Computed values

Task: estimate the r²SCAN+rVV10 result for a surface Pd atom (bonded to 9 Pd, and to C of the adsorbate; 0.1 Å above the adsorbate-free surface's top heavy atom) beside intact adsorbed hexafluoroacetylacetone (enol) on pristine palladium (111) substrate (areal coverage of 0.95 per square nanometer).
Answer: smallest bonded Pd–Pd distance 2.75 Å, max. Pd-Pd bond distance 2.84 Å and d(Pd–C_ads) 2.12 Å